Computed values

We ran r²SCAN+rVV10 on potassium magnesium protactinium sulfide (K$_{2}$MgPaS$_{4}$) (P2/m) and found that its net magnetization is 0.12 Bohr magnetons per atom. When amorphous Zr–Nb–Si–P alloy (62 at.% Zr, 22 at.% Nb, 6 at.% Si and 10 at.% P) is calculated with r²SCAN (remark: a learned potential made the glass; the density missed its lab check), the mean coordination by solid-angle shells is 12.080 and the mean bond length by solid-angle shells is 3.084 Å. We ran r²SCAN+rVV10 shifted to the HSE06 gap on lanthanum mercury bromide (La$_{7}$HgBr$_{12}$) (R-3) and found that its zero-frequency electronic refractive index is 4.91 and its threshold energy for direct absorption of 10 per micrometer is 1.04 eV. When the InP/GaSb$_{0.6875}$P$_{0.3125}$ heterojunction, (110) orientation, at the in-plane lattice constant of InP is calculated with HSE06 + spin-orbit coupling (remark: the electron barrier from the first layer into the second and hole barrier from the first layer into the second missed their lab checks), the conduction-band edge of the second layer above that of the first layer is 0.450 eV. We ran r²SCAN on silver gold tantalum sulfide (AgAuTa$_{2}$S$_{4}$) (P-3m1) and found that its principal component of the electric field gradient at the gold site is -38.9 ×10²¹ V/m², its η$_{Q}$(Au) is 0.00, its magnitude of C$_{Q}$(Au) is 515 MHz and its highest NQR transition frequency for Au is 258 MHz. When lanthanum yttrium nitride (La$_{4}$YN$_{5}$) (I4) is calculated with HSE06 + spin-orbit coupling, the intrinsic Seebeck coefficient along the a axis at 600 K is -463 μV/K, the intrinsic Seebeck coefficient along the a axis at 900 K is -367 μV/K, the S$_{c}$ (undoped, 600 K) is 440 μV/K and the S$_{c}$ (undoped, 900 K) is 335 μV/K. When the 193Ir Mössbauer resonance in Sr-Ir-Ga compound Sr$_{5}$Ir$_{2}$Ga$_{5}$ (C2/m) is calculated with r²SCAN, the QS(Ir) is 2.34 mm/s, the principal component of the electric field gradient at the iridium site is 14.6 ×10²¹ V/m² and the η$_{Q}$(Ir) is 0.48. We ran r²SCAN on La2Pd4Pt2Si (I4/mmm) and found that its principal component of the electric field gradient at the platinum site is -18.3 ×10²¹ V/m² and its η$_{Q}$(Pt) is 0.00. When monoclinic TiO (C2/m) is calculated with r²SCAN+U, the mean Bader basin volume V$_{Bader}$ of Ti is 10.3 Å3 and the mean Bader basin volume V$_{Bader}$ of O is 12.0 Å3. When O vacancy in CaAl2O(BO3)2 (R-3c) (site 6a at 0 0 0.25) is calculated with r²SCAN with HSE06 band edges (remark: further charges may be stable), the 0–0 transition energy for electron capture starting from charge state +2 is 3.30 eV and the reorganisation energy λ for electron capture by a centre of charge +2 is 2.58 eV. We ran r²SCAN+rVV10 with HSE06 band edges on a P6$_{3}$/mmc Tc (0001) contact to Pnma Cd$_{2}$GeAs$_{4}$ (100) (remark: this method failed a lab check: a barrier's change between two metals on one substrate) and found that its φ$_{Bn}$ is 0.66 eV and its φ$_{Bp}$ is 0.07 eV. When hafnium gold boride (HfAuB) (Cmcm) is calculated with r²SCAN, the magnitude of C$_{Q}$(Au) is 129 MHz, the highest NQR transition frequency for Au is 65.9 MHz and the η$_{Q}$(B) is 0.18. When cesium cobalt uranium sulfide (CsCoUS$_{3}$) (Cmcm) is calculated with r²SCAN+rVV10, the net magnetization is 0.00 Bohr magnetons per atom. We ran r²SCAN on La4Bi3 (I-43d) and found that its magnetic ordering (Curie) temperature is 238 K, its mean-field ordering temperature is 429 K, its Weiss temperature θ$_{W}$ is 429 K and its energy width of the spin-wave spectrum is 604 meV. When Al$_{3}$Cu$_{2}$IrZrHf$_{2}$ (Amm2) is calculated with r²SCAN, the principal component of the electric field gradient at the iridium site is -13.9 ×10²¹ V/m², the η$_{Q}$(Ir) is 0.06, the magnitude of C$_{Q}$(Ir) is 274 MHz and the highest NQR transition frequency for Ir is 137 MHz. We ran r²SCAN on CrB-type GaSc and found that its magnetic ordering (Curie) temperature is 34 K.